amorphous SiO2 with 4.1 OH per nm², methoxo(methyl)bis(methylcyclopentadienyl)hafnium adsorbed, 1.45 nm² cell, gas at 10 Pa
functional: transition-state theory on ωB97M-V//r2SCAN+rVV10
remark: not checked against measurements; one patch of a glass that a learned potential made; the reference surface relaxed to a lower form; the slab has a lower form
base-10 logarithm of the equilibrium fractional coverage of the intact adsorbate at 250 °C, without reactions: -1.3